First-principles data

sanmartinite (zinc tungstate), +2% uniaxial strain along [001], other dimensions held
functional: HSE06 hybrid DFT
average nearest-neighbour interatomic distance: 1.877 Å
distance from oxygen to the closest atom in its first coordination shell: 1.788 Å
d_max from O to its first coordination shell: 2.136 Å

Sn4Se3Te, two-dimensional (2D) nanosheet, +1.5% biaxial strain in its plane
functional: HSE06 hybrid DFT
average nearest-neighbour interatomic distance: 2.731 Å
thickness between the outermost atoms: 2.935 Å
distance from tellurium to the closest atom in its first coordination shell: 2.901 Å
d_max from Te to its first coordination shell: 3.491 Å

B31 nickel monosilicide, +2.25% shear strain between [001] and [010]
functional: r2SCAN meta-GGA
average nearest-neighbour interatomic distance: 2.264 Å
distance from nickel to the closest atom in its first coordination shell: 2.264 Å
d_max from Ni to its first coordination shell: 2.731 Å

Mn8Te3Se5 (Cm), on the lattice of Zn8Te3Se5
functional: rVV10
average nearest-neighbour interatomic distance: 2.526 Å
first-shell ⟨d⟩ at the Mn site: 2.660 Å

Li3Mg (Fm-3m), on the lattice of Li3Tl
functional: DFT (PBEsol)
average nearest-neighbour interatomic distance: 2.848 Å
avg. NN distance at the Mg site (8 neighbors): 2.848 Å

Nb5Ru (Cmmm), +4.5% shear strain between [001] and [100]
functional: r2SCAN meta-GGA
average nearest-neighbour interatomic distance: 2.756 Å
distance from niobium to the closest atom in its first coordination shell: 2.756 Å
d_max from Nb to its first coordination shell: 3.339 Å

Cd3Sn2SeTe4 (Imm2), on the lattice of Pb3Sn2SeTe4
functional: r2SCAN meta-GGA
average nearest-neighbour interatomic distance: 2.944 Å
avg. NN distance at the Cd site (6 neighbors): 3.215 Å

Mo7Ni3 (C2/m), on the lattice of Fe7Ni3
functional: DFT (PBEsol)
average nearest-neighbour interatomic distance: 2.426 Å
avg. NN distance at the Mo site (12 neighbors): 2.487 Å

RbAgRuCl6 (P312), on the lattice of KAgRuCl6
functional: r2SCAN meta-GGA
average nearest-neighbour interatomic distance: 2.460 Å
avg. NN distance at the Rb site (6 neighbors): 3.150 Å

Ta3WTi2C6 (P-3m1), +1% uniaxial strain along [11-20], other dimensions held
functional: r2SCAN meta-GGA
average nearest-neighbour interatomic distance: 2.194 Å
distance from titanium to the closest atom in its first coordination shell: 2.189 Å
d_max from Ti to its first coordination shell: 2.214 Å

Pt6GaGe (I-42m), +1.6% biaxial strain in the (001) plane, other dimensions held
functional: r2SCAN meta-GGA
average nearest-neighbour interatomic distance: 2.582 Å
distance from germanium to the closest atom in its first coordination shell: 2.499 Å
d_max from Ge to its first coordination shell: 3.140 Å

chalcopyrite CdSnAs2 (I-42d), +3% biaxial strain in the (001) plane, other dimensions held
functional: r2SCAN meta-GGA
average nearest-neighbour interatomic distance: 2.683 Å
distance from cadmium to the closest atom in its first coordination shell: 2.723 Å
d_max from Cd to its first coordination shell: 2.723 Å

Co7Pt (Fmm2), on the lattice of Ru7Pt
functional: DFT (PBEsol)
average nearest-neighbour interatomic distance: 2.630 Å
avg. NN distance at the Co site (12 neighbors): 2.672 Å

Pb3Ge5Se2Te6 (Cm), +1% uniaxial strain along [100], other dimensions held
functional: r2SCAN meta-GGA
average nearest-neighbour interatomic distance: 2.808 Å
distance from germanium to the closest atom in its first coordination shell: 2.555 Å
d_max from Ge to its first coordination shell: 3.533 Å

SrLaRu2Ge2 (P4mm), +2.25% shear strain between [100] and [001]
functional: r2SCAN meta-GGA
average nearest-neighbour interatomic distance: 2.697 Å
distance from ruthenium to the closest atom in its first coordination shell: 2.494 Å
d_max from Ru to its first coordination shell: 2.516 Å

Pt3Ag5 (Cmmm), +4.5% shear strain between [100] and [010]
functional: r2SCAN meta-GGA
average nearest-neighbour interatomic distance: 2.786 Å
distance from platinum to the closest atom in its first coordination shell: 2.764 Å
d_max from Pt to its first coordination shell: 2.968 Å

CuNi2In2 (P-3m1), on the lattice of CuAu2In2
functional: r2SCAN meta-GGA
average nearest-neighbour interatomic distance: 2.630 Å
avg. NN distance at the Ni site (11 neighbors): 2.844 Å

LuZnGe (P63/mmc), on the lattice of LaZnGe
functional: DFT (PBEsol)
average nearest-neighbour interatomic distance: 2.716 Å
avg. NN distance at the Lu site (12 neighbors): 3.262 Å

Hg3Cd2Te5 (R-3m), on the lattice of Hg3Zn2Te5
functional: DFT (PBEsol)
average nearest-neighbour interatomic distance: 2.929 Å
avg. NN distance at the Cd site (6 neighbors): 2.923 Å

TiRh (P4/mmm), +3% shear strain between [100] and [001]
functional: r2SCAN meta-GGA
average nearest-neighbour interatomic distance: 2.661 Å
distance from titanium to the closest atom in its first coordination shell: 2.661 Å
d_max from Ti to its first coordination shell: 2.950 Å

Ru2Cu7Al3 (I-4m2), +3% biaxial strain in the (001) plane, other dimensions held
functional: r2SCAN meta-GGA
average nearest-neighbour interatomic distance: 2.608 Å
distance from copper to the closest atom in its first coordination shell: 2.575 Å
d_max from Cu to its first coordination shell: 2.723 Å

Sc5Pt4Mg (P4/mmm), on the lattice of Sc5Pt4Zn
functional: r2SCAN meta-GGA
average nearest-neighbour interatomic distance: 2.831 Å
avg. NN distance at the Mg site (14 neighbors): 3.138 Å

Ga3In4As4Sb3 (R3m), +2% biaxial strain in the (0001) plane, other dimensions held
functional: r2SCAN meta-GGA
average nearest-neighbour interatomic distance: 2.595 Å
distance from indium to the closest atom in its first coordination shell: 2.665 Å
d_max from In to its first coordination shell: 2.861 Å

LaZn2 (Imma), +1.5% biaxial strain in the (010) plane, other dimensions held
functional: DFT (PBEsol)
average nearest-neighbour interatomic distance: 2.778 Å
distance from zinc to the closest atom in its first coordination shell: 2.604 Å
d_max from Zn to its first coordination shell: 2.788 Å